Simulation summary

At the DD-PBE0 on HSE06 geometries level, La on Zr's site next to N on O's site in monoclinic ZrO2 (space group P21/c) (charge +1, spin 1/2, on the O site with 3 Zr at a mean 2.09 Å, about C1 symmetry, nucleus: Zr with 7 O at 2.06 to 2.33 Å, 3.22 Å from the atom with the most spin) (remark: the isotropic part lacks core polarization) shows an axial ⁹¹Zr hyperfine coupling b (A∥ = a + 2b) of -1.93 MHz.